{"formula": "triclinic LiAgGa2Se3Te", "sg": "P1", "case": "on the lattice of LiAgAl2Se3Te", "xc": "HSE06", "calculated band gap [eV]": 2.20}
{"formula": "orthorhombic WRuIrRh", "sg": "Pmmm", "xc": "HSE06", "calculated band gap [eV]": 0.00}
{"formula": "Mg2Pb2SnS5", "sg": "R3m", "case": "at 2 GPa", "xc": "PBEsol", "remark": "doubtful: the gap is so narrow that the bands may be crossed or inverted", "calculated band gap [eV]": 0.09}
{"formula": "alpha-lanthanum sesquisulfide", "expt.": "La2S3 (phase not stated): band gap 2.8 eV", "xc": "HSE06", "calculated band gap [eV]": 1.74}